Calculated properties

We ran a collision-limit estimate on PBE0-D3(BJ) on the gas-phase reaction ZrCl(OH)3 → Zr(OH)3 + Cl (remark: not checked against measurements) and found that its log10 of an upper bound on the high-pressure rate constant in s⁻¹ (200 °C) is -38.2, its log10 of an upper bound on the high-pressure rate constant in s⁻¹ (300 °C) is -28.8 and its log10 of an upper bound on the high-pressure rate constant in s⁻¹ (400 °C) is -22.2.

When gaseous SiH2Me2 (name: dimethylsilane) is calculated with PBE0-D3(BJ)//ωB97X-D3(BJ) (remark: not checked against measurements), the vertical ionization energy is 10.91 eV and the adiabatic ionization energy is 9.87 eV.

When a Zn atom (bonded to 4 O; 2.47 Å from the defect) at interstitial H (charge -1; as H on metal; nearest metals Zn at 1.6 Å, In at 2.0 Å, Zn at 2.5 Å, Zn at 2.5 Å and Ga at 3.0 Å) in InGaZnO4 (amorphous) is calculated with LAK on r2SCAN geometries (remark: such values missed their lab check; a learned potential made the glass; usually not the lowest form at this charge), the quadrupole coupling C_Q of ⁶⁷Zn is 18.7 MHz.

We ran DD-PBE0 on the F-for-O substitution in amorphous In-Zn oxide with 5 In to every 1 Zn (relative to half a molecule each of F2 and O2, electron chemical potential at the CBM, O site with original nearest neighbours Zn at 1.87, 1.91 Å and In at 2.03 Å) (remark: a learned potential made the glass; not checked against measurements; one site in one model; includes a lasting rearrangement of the glass) and found that its formation energy (charge -1) is 0.68 eV.

We ran transition-state theory on optB88-vdW//r2SCAN+rVV10 on the reaction [C4H7O2]* + Ru(tmm)(CO)3 → [C4H7O2]Ru(tmm)(CO)2* + CO (Ru(tmm)(CO)3 = tricarbonyl(trimethylenemethane)ruthenium) at a full inhibitor layer of butanoic acid (bound by nPrCOOH + NH2* → C4H7O2* + NH3; 4.3 per nm²) on amorphous Si3N4 with 4.3 NH2 and 4.3 NH per nm² (1.16 nm² cell, gas at 10 Pa) (remark: not checked against measurements; its edge-sharing tetrahedra may be unusually reactive; one patch of a glass that a learned potential made; the slab has a lower form; with estimated vibrations) and found that its Arrhenius activation energy of the reaction from the adsorbed state (250 °C) is 2.24 eV, its log10 of the rate constant of the reaction from the adsorbed state in s⁻¹ (250 °C) is -8.2, its log10 of the reverse rate constant in s⁻¹ (250 °C) is 12.4 and its log10 of the reaction probability per collision (250 °C) is -19.4.

When CHCHCH adsorbed on Si-terminated MnP-type RhSi(011) (axes b < a < c) is calculated with optB88-vdW//rev-vdW-DF2 (remark: the same calculation in rev-vdW-DF2 missed its lab check), the formation energy (against CH4(g) and H2(g)) is 3.04 eV.

When 12.5% Ge-substituted polar orthorhombic ZrO2 (space group Pca21), clustered dopant configuration (Zr28Ge4O64 supercell, zero stress) is calculated with HSE06, the mean static permittivity (at fixed strain) is 26.8, the static permittivity along the long axis a (at fixed strain) is 20.2, the static permittivity along b (at fixed strain) is 27.6 and the static permittivity along the polar axis c (at fixed strain) is 32.6.

When gaseous Ti(C5Me5)(OMe)⁻ (doublet, anion of: methoxo(pentamethylcyclopentadienyl)titanium) is calculated with r2SCAN-D4//ωB97X-D3(BJ) (remark: a ground state's spin is unsure; more diffuse functions might bind the anion more), the electronic energy of the quartet relative to the doublet is -0.07 eV.

When a neutral Na atom interacting with a neutral Ba atom in vacuum (lowest state identified, spin-unrestricted SCF) is calculated with scalar-relativistic r2SCAN, the net number of unpaired spins (3.5 Å apart) is 1.

When an intermediate in the gas-phase ligand-exchange reaction NiCl2 + AlH3 → NiHCl + AlH2Cl (triplet PES, product bonds already made and reactant bonds still in place) is calculated with PW6B95-D3(BJ)//ωB97X-D3(BJ) (remark: not checked against measurements), the enthalpy at 298 K relative to the separated reactants is -181.5 kJ/mol.

We ran r2SCAN+rVV10 on MoCl5 adsorbed on a full inhibitor layer of benzotriazole (bound by benzotriazole + OH* → C6H4N3* + H2O; 3.6 per nm²), less one molecule per cell, on amorphous Al2O3 with 7.2 OH/nm² (1.11 nm² supercell) (remark: one patch of a glass that a learned potential made; the slab has a lower form) and found that its shortest distance from the molecule's Cl to the surface's H is 2.46 Å, its shortest distance from the molecule's Mo to an inhibitor's N is 2.20 Å, its height of the precursor's Mo above the undisturbed layer's top heavy atom is 0.2 Å and its net Bader charge of the adsorbed molecule is -0.23 e.

We ran r2SCAN on K on Si's site in diamond cubic Si (Fd-3m) and found that its distance from the K atom to its nearest neighbour, Si (charge 0) is 2.77 Å, its displacement of the K atom from the lattice site (charge 0) is 1.29 Å, its distance from the K atom to its nearest neighbour, Si (charge -1) is 2.77 Å and its displacement of the K atom from the lattice site (charge -1) is 1.31 Å.

When an isolated Mo adatom on Ta(110) with 25% Cu in the top layer is calculated with PBEsol (remark: not checked against measurements; the added element's arrangement is assumed), the hopping diffusion barrier in the easiest direction is 1.313 eV and the barrier for exchange with a surface atom is 0.575 eV.

When the gas-phase dissociation Zr(vinyl)Cl3 → ZrCl3 + C2H3 is calculated with CCSD(T)//ωB97X-D3(BJ) (remark: not checked against measurements), the bond dissociation energy at 0 K is 3.40 eV.

When (O2)_i in amorphous In–Ga–Zn–O (In:Ga:Zn = 3:2:1) (averaged over sites bordering voids, Fermi level at the bottom of the conduction band, O2 gas as reference) is calculated with HSE06 (remark: a learned potential made the glass; not checked against measurements, and a related check on crystals missed; without dispersion), the formation energy (charge 0) is 1.21 eV, the formation energy (charge -1) is 0.62 eV and the formation energy (charge -2) is 0.29 eV.

When boron diffusion from below toward the Ru(0001) surface (1.7 B atoms/nm², from the lowest-energy site at a depth of 2.15–4.3 Å to the lowest-energy site within 2.15 Å below the surface) is calculated with r2SCAN+rVV10 on rescaled rev-vdW-DF2 geometries (remark: not checked against measurements), the overall barrier (without zero-point energy) is 2.12 eV.

We ran RPBE on r2SCAN+rVV10 geometries on (0001)-oriented wurtzite ZnO between short-circuited tantalum-terminated TaN(111) electrodes (single-domain film of 8 cation layers, rocksalt TaN strained to the film lattice) (remark: the same calculation in HSE06 missed its lab check; an interface reacted; sensitive to the k-mesh; carriers spilled into the film in r2SCAN+rVV10, so barriers and fields reflect a pinned band edge, not the interface) and found that its electron barrier (interface that the polarization points away from) is -0.32 eV, its electron barrier (interface that the polarization points toward) is -0.33 eV, its hole barrier (interface that the polarization points away from) is 1.23 eV and its hole barrier (interface that the polarization points toward) is 1.24 eV.

When a vacancy of Ga in CuAu-I ordered InGaAs2 (P-4m2) (an ordered alloy, in its lowest form at each charge) is calculated with r2SCAN (remark: not checked against measurements), the lowest principal value of the elastic dipole (positive if it expands the crystal) (charge -3, Fermi level at the valence band top) is -7.0 eV, the middle principal value of the elastic dipole (positive if it expands the crystal) (charge -3, Fermi level at the valence band top) is -7.0 eV and the highest principal value of the elastic dipole (positive if it expands the crystal) (charge -3, Fermi level at the valence band top) is -1.7 eV.

When substitutional gadolinium on the gallium site (GdGa) in hexagonal GaN (isotropic average, with 1e20 neutral defects per cm³) is calculated with HSE06 (partly with r2SCAN force constants) + T-matrix and Boltzmann transport (remark: the same calculation in r2SCAN missed its lab check; from a small supercell, whose images affect the defect strongly), the lattice thermal conductivity at 200 K is 133 W/(m K), the lattice thermal conductivity at 400 K is 80.0 W/(m K) and the lattice thermal conductivity at 600 K is 59.0 W/(m K).

We ran ωB97M-V/SMD//B3LYP-D4 with no outer waters on the aqueous conversion of [Ta(NH2O)(OH)4(H2O)] (distorted pentagonal bipyramidal, singlet, ligand bound by 1 O on N and 1 amine N) to [Ta(NH2OH)(OH)5] (octahedral, singlet, ligand bound by 1 O on N, protonated at amine N) (balanced by liquid water; ligand, in any protonation state: hydroxylamine) (remark: not checked against measurements) and found that its standard Gibbs energy change at 25 °C is 12.3 kJ/mol.

We ran scalar-relativistic r2SCAN on a neutral Tc atom interacting with a neutral W atom in vacuum (lowest state identified, spin-unrestricted SCF) and found that its expectation value of S² (0.8 Å apart) is 3.76, its expectation value of S² (0.9 Å apart) is 1.14, its expectation value of S² (1 Å apart) is 1.05, its expectation value of S² (1.1 Å apart) is 1.04, its expectation value of S² (1.2 Å apart) is 0.76 and its expectation value of S² (1.3 Å apart) is 0.76.

We ran rev-vdW-DF2 on SiH3N(C(CH3)(NCH3))(CH3)* → SiH2N(C(CH3)(NCH3))(CH3)* + H* on the Ni-terminated δ-Ni2Si(100) surface (b < a < c) (remark: this method missed its lab check; it probably has a faster way to split) and found that its activation barrier from the adsorbed reactant is 0.01 eV and its energy of the transition state relative to the gas-phase reactant is -2.81 eV.

We ran HISS on Sb on Ge's site next to a vacancy of Ge in diamond-cubic Ge (Fd-3m) (net spin 1 μB at charge -2 and 0 μB at charge -3) (remark: such values missed their lab check) and found that its vertical emission energy if radiative (electron capture at charge -2) is 0.19 eV, its vertical photoionization energy (electron release from charge -3) is 0.40 eV, its vertical emission energy if radiative (hole capture at charge -3) is 0.66 eV and its vertical photoionization energy (hole release from charge -2) is 0.87 eV.

We ran r2SCAN+rVV10 on Pca2₁ Hf0.5Zr0.5O2 with 12.5% Sc on cation sites, compensated by vacancies on 3.12% of O sites ((111) growth plane, +2% biaxial strain, disorder represented by a single quasi-random Hf14Zr14Sc4O62 supercell) (remark: the polar phase is strongly distorted) and found that its density is 7.523 g/cm³ and its effective polar phonon frequency is 239 cm-1.

When gaseous Ta(SiMe3)F4⁻ (doublet, anion of: tetrafluoro(trimethylsilyl)tantalum) is calculated with ωB97X-D3(BJ), the zero-point energy is 3.221 eV.

When ZrCl4 adsorbed on bare MgO(100) (coverage 0.71 per nm², intact) is calculated with RPBE-D3//r2SCAN+rVV10 (remark: not checked against measurements; a bond of the surface opens), the adsorption energy (negative if bound) is -2.18 eV.

When antipolar o-Hf0.5Zr0.5O2 (Pbca) containing 6.25% La and 3.12% Ti on a cation basis plus compensating V_O on 1.56% of the O sublattice (no applied stress, one SQS realization with cell contents Zr15Hf14La2TiO63) is calculated with r2SCAN+rVV10 (remark: not checked against measurements), the energy relative to the polar Pca21 phase is -11.5 meV per formula unit.

When ferroelectric orthorhombic (Pca2_1) ZrO2 with 3.12% uncompensated oxygen vacancies (per O site) (Zr32O62 supercell, +2% biaxial strain in the (001) film plane, monodomain, long axis in direction 1 and fluorite-referenced polarization in direction 3) is calculated with r2SCAN+rVV10 (remark: not checked against measurements), the elastic constant C44 is 82 GPa, the elastic constant C55 is 75 GPa and the elastic constant C66 is 105 GPa.

We ran r2SCAN on a free-standing 0.73 nm thick (010) film of TiSi (Pnma) (4 atomic layers) and found that its density of states at the Fermi level is 0.445 states/(eV atom).

When the initial intermediate in the aqueous H3PO4-mediated hydrolysis of the Si-N linkage in Si(NH2)3-NHSi(OH)3 (a molecular model of silicon nitride) (3 further explicit waters, etchant at 1 mol/L, associative path; at this point: adduct) is calculated with ωB97M-V/SMD//B3LYP-D4, the Si-N Wiberg bond order (bond to the leaving group) is 0.77, the intrinsic atomic orbital charge on the central Si is 1.73 e, the intrinsic atomic orbital charge on the leaving N is -1.19 e and the Si-O Wiberg bond order (new bond) is 0.48.

We ran CCSD(T)//ωB97X-D3(BJ) on the gas-phase dissociative electron attachment e⁻ + SiHMeCl → SiHCl + CH3⁻ (remark: not checked against measurements) and found that its thermochemical threshold energy at 0 K is 2.36 eV.

We ran PBEsol on Heusler Cu2ZrAl (Fm-3m) (remark: not checked against measurements) and found that its electron-phonon coupling constant λ is 0.379, its transport electron-phonon coupling constant λ_tr is 0.446 and its logarithmic average phonon energy ω_log is 12.1 meV.